Simulation summary

- polar orthorhombic HfO2 (space group Pca2₁), (101) film, biaxial strain ε = +2%, uniform switching, spacer layer becoming polar and polar layer becoming spacer: r2SCAN+rVV10 mean anion travel with respect to the cation sublattice 0.535 angstrom, effective anion charge averaged over the switching path -1.92 e
- ferroelectric orthorhombic (Pca2_1) Hf0.75Zr0.25O2 with 1.56% uncompensated oxygen vacancies (per O site), zero stress, single Hf24Zr8O63 SQS cell, homogeneous polarization switching with polar and spacer layers interchanged: r2SCAN+rVV10 mean anion travel with respect to the cation sublattice 0.577 angstrom, effective anion charge averaged over the switching path -1.98 e
- HfO2:B (Pca2₁, 6.25% cation-site substitution, 1.56% of O sites vacant for charge balance), zero pressure, single Hf30B2O63 SQS realization, uniform (no nucleation or domain walls) switching via Pbcm with through-plane O displacement past the cations: r2SCAN+rVV10 mean anion travel with respect to the cation sublattice 0.753 angstrom, effective anion charge averaged over the switching path -2.02 e
- HfO2:Al (Pca2₁, 6.25% cation-site substitution, 1.56% of O sites vacant for charge balance), (001) film with εxx = εyy = +1% in the film plane, one Hf30Al2O63 SQS supercell, homogeneous reversal via space group Pbcm, O atoms traversing the cation planes: r2SCAN+rVV10 mean anion travel with respect to the cation sublattice 0.762 angstrom, effective anion charge averaged over the switching path -2.05 e
- polar orthorhombic (Pca21) ZrO2 with Ce on 12.5% of the cation sites, stress-free, one quasi-random Zr28Ce4O64 cell, uniform polarization reversal through the tetragonal structure: r2SCAN+rVV10 mean anion travel with respect to the cation sublattice 0.532 angstrom, effective anion charge averaged over the switching path -1.95 e
- polar Pca2₁ phase of ZrO2 with 6.25 cat.% Ce, uniform switching with polar-spacer interchange, (001) film, ε_biax = -1%, one quasirandom Zr30Ce2O64 cell: r2SCAN+rVV10 mean anion travel with respect to the cation sublattice 0.572 angstrom, effective anion charge averaged over the switching path -2.00 e
- Pca2₁ Hf0.5Zr0.5O2 with 3.12% Ta on cation sites and 1.56% N on anion sites, zero stress, single Zr16Hf15TaO63N SQS cell, homogeneous polarization switching with polar and spacer layers interchanged: r2SCAN+rVV10 mean anion travel with respect to the cation sublattice 0.571 angstrom, effective anion charge averaged over the switching path -1.97 e
- polar orthorhombic (Pca21) ZrO2 with Al on 3.12% of the cation sites, Y on 3.12% of the cation sites and compensating vacancies on 1.56% of the O sites, stress-free, one quasi-random Zr30AlYO63 cell, uniform polarization reversal with the polar and spacer layers swapping roles: r2SCAN+rVV10 mean anion travel with respect to the cation sublattice 0.489 angstrom, effective anion charge averaged over the switching path -1.96 e
- polar orthorhombic (Pca21) ZrO2 with Cd on 6.25% of the cation sites and compensating vacancies on 3.12% of the O sites, stress-free, one quasi-random Zr30Cd2O62 cell, uniform polarization reversal through the tetragonal structure: r2SCAN+rVV10 mean anion travel with respect to the cation sublattice 0.498 angstrom, effective anion charge averaged over the switching path -1.97 e
- polar orthorhombic (Pca21) ZrO2 with Gd on 6.25% of the cation sites and compensating vacancies on 1.56% of the O sites, (001) film at +1% biaxial strain, one quasi-random Zr30Gd2O63 cell, uniform polarization reversal with the polar and spacer layers swapping roles: r2SCAN+rVV10 mean anion travel with respect to the cation sublattice 0.503 angstrom, effective anion charge averaged over the switching path -1.95 e
- polar orthorhombic (Pca21) Hf0.5Zr0.5O2 with Y on 6.25% of the cation sites and F on 3.12% of the anion sites, stress-free, one quasi-random Hf15Zr15Y2O62F2 cell, uniform polarization reversal through the tetragonal structure: r2SCAN+rVV10 mean anion travel with respect to the cation sublattice 0.562 angstrom, effective anion charge averaged over the switching path -1.89 e
- Y,Sc-codoped polar orthorhombic (Pca2_1) HfO2 with Y on 6.25% and Sc on 6.25% of the cation sites and compensating vacancies on 3.12% of the O sites, fully relaxed, one Hf28Y2Sc2O62 SQS, uniform switching through the tetragonal P4_2/nmc structure: r2SCAN+rVV10 mean anion travel with respect to the cation sublattice 0.493 angstrom, effective anion charge averaged over the switching path -1.96 e
- Sc-doped polar orthorhombic (Pca2_1) HfO2 with Sc on 6.25% of cation sites, compensating vacancies on 1.56% and uncompensated vacancies on 1.56% of the O sites, zero stress, single Hf30Sc2O62 SQS cell, homogeneous polarization switching with polar and spacer layers interchanged: r2SCAN+rVV10 mean anion travel with respect to the cation sublattice 0.554 angstrom, effective anion charge averaged over the switching path -2.07 e
- ZrO2 (polar orthorhombic, No. 29) doped with Y and Nb on 3.12% and 3.12% of the cation sites respectively, zero stress, single Zr30YNbO64 SQS cell, homogeneous polarization switching with polar and spacer layers interchanged: r2SCAN+rVV10 mean anion travel with respect to the cation sublattice 0.573 angstrom, effective anion charge averaged over the switching path -1.97 e
- polar orthorhombic (Pca21) Hf0.5Zr0.5O2 with Ca on 3.12% of the cation sites and compensating vacancies on 1.56% of the O sites, (111) film at -2% biaxial strain, one quasi-random Zr16Hf15CaO63 cell, uniform polarization reversal with oxygen crossing the cation planes, through Pbcm: r2SCAN+rVV10 mean anion travel with respect to the cation sublattice 0.671 angstrom, effective anion charge averaged over the switching path -2.01 e
- ZrO2:Y (Pca2₁, 6.25% cation-site substitution, 1.56% of O sites vacant for charge balance), film orientation (001), biaxial strain 0%, one Zr30Y2O63 SQS, switching path: uniform, via tetragonal: r2SCAN+rVV10 mean anion travel with respect to the cation sublattice 0.528 angstrom, effective anion charge averaged over the switching path -1.97 e
- polar Pca2₁ phase of HfO2 with 9.38 cat.% Ce, fully relaxed, one Hf29Ce3O64 SQS, uniform switching through the tetragonal P4_2/nmc structure: r2SCAN+rVV10 mean anion travel with respect to the cation sublattice 0.549 angstrom, effective anion charge averaged over the switching path -1.94 e
- polar orthorhombic (Pca21) ZrO2 with Ti on 9.38% of the cation sites, stress-free, one quasi-random Zr29Ti3O64 cell, uniform polarization reversal through the tetragonal structure: r2SCAN+rVV10 mean anion travel with respect to the cation sublattice 0.534 angstrom, effective anion charge averaged over the switching path -1.96 e
- wurtzite-structure Al0.67Sc0.33N with 16.7% of its cation sites occupied by La, (0001) film, -2% biaxial strain, Al24Sc16La8N48 SQS cell, homogeneous polarization switching via the h-BN-like structure: r2SCAN+rVV10 mean anion travel with respect to the cation sublattice 1.165 angstrom, effective anion charge averaged over the switching path -2.94 e
- HfO2 (polar orthorhombic, No. 29) doped with Al and Nb on 12.5% and 12.5% of the cation sites respectively, zero stress, single Hf24Al4Nb4O64 SQS cell, homogeneous polarization switching with polar and spacer layers interchanged: r2SCAN+rVV10 mean anion travel with respect to the cation sublattice 0.393 angstrom, effective anion charge averaged over the switching path -1.91 e
- Hf0.5Zr0.5O2:La (Pca2₁, 6.25% cation-site substitution, 1.56% of O sites vacant for charge balance), film orientation (001), biaxial strain -3%, one Hf15Zr15La2O63 SQS, switching path: uniform, via tetragonal: r2SCAN+rVV10 (remark: the tetragonal structure is distorted) mean anion travel with respect to the cation sublattice 0.548 angstrom, effective anion charge averaged over the switching path -2.07 e
- wurtzite-structure GaN containing 4.17 at.% zinc and 2.08 at.% tantalum relative to total cations, stress-free, single Ga45Zn2TaN48 special quasirandom structure, collective polarization reversal through the hexagonal-BN-like intermediate: r2SCAN+rVV10 mean anion travel with respect to the cation sublattice 1.274 angstrom, effective anion charge averaged over the switching path -2.97 e
- polar orthorhombic (Pca21) HfO2 with Ca on 3.12% of the cation sites and compensating vacancies on 1.56% of the O sites, (111) film at +3% biaxial strain, one quasi-random Hf31CaO63 cell, uniform polarization reversal through the tetragonal structure: r2SCAN+rVV10 (remark: the tetragonal structure is no minimum here, so the path may pass by others) mean anion travel with respect to the cation sublattice 0.445 angstrom, effective anion charge averaged over the switching path -1.93 e
- HfO2:Cd (Pca2₁, 6.25% cation-site substitution, 3.12% of O sites vacant for charge balance), zero pressure, single Hf30Cd2O62 SQS realization, uniform (no nucleation or domain walls) switching via Pbcm with through-plane O displacement past the cations: r2SCAN+rVV10 mean anion travel with respect to the cation sublattice 0.679 angstrom, effective anion charge averaged over the switching path -2.01 e